Computed values

Compound & Case & Theory & Remark & Result \\
\hline
single adatom of Co on the Ir(111) substrate capped with one pseudomorphic Rh layer & - & r2SCAN+rVV10 & the added element's arrangement is assumed & minimum adatom–Rh distance in the ground-state adsorption geometry 2.42 Å; Δz from the clean surface's topmost atom, at the most stable binding site 1.82 Å; net Bader charge at the lowest-energy adsorption site 0.37 e; abs(m_s) of the adatom from Hirshfeld partitioning, lowest-energy adsorption site 2.34 Bohr magnetons; hcp−fcc hollow-site energy difference -0.036 eV \\
Ru(0001), with a quarter layer of O in hcp hollows (2×2) & O atom (bonded to C and Si, and to Ru of the surface; one of 2 alike) of intact adsorbed Si(nPr)(OMe)3, coverage 0.57 per nm² & r2SCAN ΔSCF on r2SCAN+rVV10 geometries & not checked against measurements & core-level O 1s binding-energy shift (relative to O bonded to C and Si in gaseous Si(nPr)(OMe)3, after adding the adsorbate-free surface's work function) -0.05 eV; initial-state part of the O 1s shift (relative to O bonded to C and Si in gaseous Si(nPr)(OMe)3, after adding the adsorbate-free surface's work function) 2.42 eV; final-state (screening) part of the O 1s shift (relative to O bonded to C and Si in gaseous Si(nPr)(OMe)3, after adding the adsorbate-free surface's work function) -2.47 eV \\
GaN & substitutional Be on the Ga site complexed with a F interstitial (Be_Ga–Fᵢ), charge -1, spin 1/2, about Cs symmetry, nucleus: Be with 1 F at 1.54 Å and 3 N at 1.80 to 1.82 Å, part of the defect, 3.12 Å from the atom with the most spin & r2SCAN on HSE06 geometries & - & isotropic hyperfine coupling constant for ⁹Be 0.72 MHz; axial hyperfine constant (A∥ − a_iso)/2 of the ⁹Be nucleus -0.49 MHz; ⁹Be quadrupole coupling constant 0.80 MHz; site spin magnetisation (Voronoi-cell integration) 0.000 electrons \\
rutile O₂Sn & substitutional Co on the Sn site (Co_Sn), charge +1, spin 1, about C2v symmetry, nucleus: Sn with 6 O at 2.05 to 2.11 Å, 3.7 Å from the atom with the most spin, mean of 4 alike & HSE06 & the ground state is unsure & site spin magnetisation (Voronoi-cell integration) 0.000 electrons; d-orbital spin population in the atom's PAW sphere -0.001 electrons \\